Simulation summary

Formula, Case, Method, Remark, Result
cyclo[CCCHCHCH]* on Al/Cu-terminated θ CuAl2 (101), -, rev-vdW-DF2, -, minimum bond length from adsorbed-species carbon to surface aluminum 1.98 angstrom; minimum bond length from adsorbed-species carbon to surface copper 2.13 angstrom; d_max(C-C) within the adsorbate 1.49 angstrom; longest C–H bond in the adsorbed species 1.10 angstrom
"CHCCHCHC* on Al/Cu-terminated η2-CuAl(001), Miller indices in the b < c < a setting", -, rev-vdW-DF2, -, minimum bond length from adsorbed-species carbon to surface aluminum 1.93 angstrom; minimum bond length from adsorbed-species carbon to surface copper 2.16 angstrom; d_max(C-C) within the adsorbate 1.47 angstrom; r(C–H) within the adsorbate 1.10 angstrom
"cyclo[CH2CH2CHCHCH]* on D0₂₃-ZrAl3(110), Al termination", -, rev-vdW-DF2, -, minimum bond length from adsorbed-species carbon to surface aluminum 2.11 angstrom; d_max(C-C) within the adsorbate 1.56 angstrom
CH3CCH adspecies on the Al termination of Ni2Al3(10-11), -, rev-vdW-DF2, -, minimum bond length from adsorbed-species carbon to surface aluminum 2.01 angstrom; longest C–H bond in the adsorbed species 1.11 angstrom; d_max(C-C) within the adsorbate 1.52 angstrom
"CF2 on chlorinated α-Al2O3(0001) (5.1 nm⁻² terminal Cl, 5.1 nm⁻² bridging OH)", "adsorbed without dissociation, 0.73/nm²", r2SCAN+rVV10, "at best metastable, as a reacted form is lower in r2SCAN+rVV10; a bond of the surface opens", "min. d(C–Al), adsorbate C to surface Al 1.99 angstrom; min. d(C–O), adsorbate C to surface O 1.39 angstrom; min. d(H···F), H-bond with surface O-H as the donor 1.51 angstrom; largest C-F bond length change upon adsorption 0.132 angstrom"
CH3 adsorbate on the Al termination of Al3Ti(110) with an existing CH3CH(CH3)O adlayer (3.6 CH3CH(CH3)O nm⁻²), 1.4 nm² surface supercell, rev-vdW-DF2, -, minimum bond length from adsorbed-species carbon to surface aluminum 2.03 angstrom; r(C–H) within the adsorbate 1.10 angstrom